formula; symmetry; system; theory; remark; calculated largest Eg near the Fermi energy [eV]; calculated E_LUMO − E_HOMO [eV]
tetragonal AlGa2In2As5; I-4m2; Pb at the In position, 1 out of 6; DFT-HSE06; -; 0.574; 0.000
RaMnTeO6; P312; neutral Xe interstitial, 27-atom cell; mBEEF; -; 1.404; 1.404
orthorhombic CoRb2S2; Ibam; -; GW (G₀W₀@r²SCAN); not the ground state; 2.587; 2.587
monoclinic YKSiS4; P2_1; -; DD-RSH-CAM; -; 4.736; 4.736